Calculated properties

When ordered MgTe0.8S0.2 (space group I-4m2) is calculated with diffusion Monte Carlo on cohesion (with LDA's fixed nodes, against r²SCAN+rVV10), the correction by diffusion Monte Carlo to the cohesive energy is -0.08 eV per atom.
When the (02-21) surface of FeRh3Bi12 (space group R-3) (no spin) is calculated with DFT (LDA), the surface energy is 0.8 J/m2.